Relaxed structures from a DFT study of Cl at the asymmetric 70° grain boundary (10 -6 -4 1)/(8 -6 -2 -9) in hcp Ru

They can include metastable forms and reference structures, such as a clean host or a free molecule. Learned potentials proposed many of the starting structures, and made any amorphous part.

The guest in the perfect crystal (ClRu143), relaxed in r2SCAN:
144
Lattice="13.1043 0 0 -6.1207 12.337 0 0.8628 6.8929 12.0208" pbc="T T T"
Ru 0.672 2.273 0.079
Ru -2.431 8.405 0.11
Ru 0.497 6.015 0.225
Ru -2.551 12.176 0.213
Ru 4.817 4.314 0.444
Ru 1.75 10.475 0.442
Ru 7.734 1.924 0.559
Ru 4.682 8.075 0.552
Ru 9 6.39 0.78
Ru -1.177 3.997 0.882
Ru -4.25 10.172 0.885
Ru 3.14 2.292 1.111
Ru 0.082 8.458 1.115
Ru 3.007 6.076 1.221
Ru -0.056 12.24 1.228
Cl 5.762 12.842 1.206
Ru 7.319 4.375 1.449
Ru 4.23 10.484 1.448
Ru 10.184 2.032 1.545
Ru 7.195 8.136 1.553
Ru -1.593 6.449 1.783
Ru -4.59 12.605 1.792
Ru 1.335 4.065 1.898
Ru -1.723 10.221 1.888
Ru 5.652 2.356 2.118
Ru 2.605 8.534 2.114
Ru 5.515 6.131 2.229
Ru 2.454 12.293 2.221
Ru 9.834 4.442 2.455
Ru 6.804 10.543 2.476
Ru 12.821 2.092 2.594
Ru 9.708 8.206 2.555
Ru 0.916 6.512 2.785
Ru -2.162 12.683 2.781
Ru 3.845 4.119 2.896
Ru 0.78 10.287 2.898
Ru 8.153 2.418 3.124
Ru 5.104 8.584 3.116
Ru 8.028 6.195 3.229
Ru 4.943 12.315 3.297
Ru -0.759 4.502 3.455
Ru -3.811 10.654 3.451
Ru 2.172 2.105 3.569
Ru -0.892 8.268 3.561
Ru 3.424 6.564 3.789
Ru 0.367 12.736 3.789
Ru 6.354 4.178 3.896
Ru 3.287 10.346 3.905
Ru 10.671 2.482 4.13
Ru 7.605 8.654 4.108
Ru 10.535 6.261 4.231
Ru 7.485 12.417 4.228
Ru 1.76 4.555 4.454
Ru -1.302 10.721 4.453
Ru 1.617 8.326 4.562
Ru -1.435 14.495 4.563
Ru 5.938 6.625 4.791
Ru 2.869 12.799 4.798
Ru 8.862 4.241 4.901
Ru 5.804 10.405 4.91
Ru 10.123 8.702 5.124
Ru 7.068 14.873 5.13
Ru -0.051 6.316 5.23
Ru -3.112 12.481 5.232
Ru 4.267 4.612 5.448
Ru 1.201 10.78 5.455
Ru 4.129 8.386 5.568
Ru 1.066 14.561 5.571
Ru 8.452 6.687 5.789
Ru 5.391 12.861 5.802
Ru 11.378 4.299 5.901
Ru 8.314 10.468 5.901
Ru -0.47 8.767 6.12
Ru -3.532 14.94 6.135
Ru 2.454 6.379 6.243
Ru -0.604 12.544 6.235
Ru 6.776 4.674 6.454
Ru 3.714 10.841 6.462
Ru 6.645 8.445 6.568
Ru 3.58 14.619 6.573
Ru 10.959 6.749 6.787
Ru 7.904 12.915 6.791
Ru 0.785 4.356 6.899
Ru -2.276 10.528 6.901
Ru 2.039 8.824 7.125
Ru -1.017 14.99 7.124
Ru 4.969 6.433 7.233
Ru 1.906 12.6 7.239
Ru 9.286 4.732 7.459
Ru 6.229 10.9 7.464
Ru 9.15 8.513 7.569
Ru 6.09 14.687 7.582
Ru 0.37 6.807 7.789
Ru -2.69 12.978 7.787
Ru 0.235 10.585 7.898
Ru -2.825 16.754 7.899
Ru 4.554 8.886 8.124
Ru 1.491 15.051 8.13
Ru 7.479 6.493 8.239
Ru 4.419 12.663 8.239
Ru 8.737 10.964 8.456
Ru 5.68 17.13 8.455
Ru 11.661 8.569 8.555
Ru 8.605 14.738 8.569
Ru 2.882 6.867 8.787
Ru -0.186 13.042 8.789
Ru 2.745 10.645 8.901
Ru -0.312 16.813 8.904
Ru 7.059 8.945 9.123
Ru 4.002 15.115 9.129
Ru 9.987 6.551 9.223
Ru 6.93 12.721 9.237
Ru -1.853 11.01 9.472
Ru -4.922 17.2 9.474
Ru 1.066 8.624 9.58
Ru -1.995 14.806 9.58
Ru 5.389 6.927 9.792
Ru 2.331 13.1 9.797
Ru 5.254 10.707 9.907
Ru 2.197 16.871 9.901
Ru 9.574 9.005 10.128
Ru 6.517 15.171 10.127
Ru 12.511 6.597 10.215
Ru 9.442 12.784 10.235
Ru 0.657 11.087 10.458
Ru -2.401 17.25 10.458
Ru 3.593 8.69 10.565
Ru 0.52 14.86 10.575
Ru 7.916 6.994 10.803
Ru 4.841 13.157 10.795
Ru 7.765 10.768 10.905
Ru 4.717 16.943 10.912
Ru 12.074 9.105 11.078
Ru 9.027 15.231 11.126
Ru 1.92 6.656 11.212
Ru -1.153 12.848 11.242
Ru 3.157 11.13 11.471
Ru 0.105 17.311 11.462
Ru 6.091 8.751 11.574
Ru 3.034 14.918 11.572
Ru 10.358 7.037 11.762
Ru 7.35 13.217 11.798
Ru 10.272 10.836 11.912
Ru 7.23 16.979 11.882
